First-principles data

Formula	Space group	Case	Theory	Result
PbAg2BaSSe3	Cm	-	GGA-PBEsol	volume 26.6 Å³/atom
CoRu3MoTi3	P4mm	+1% biaxial strain in the (100) plane	HSEsol	net moment 0.30 μB/atom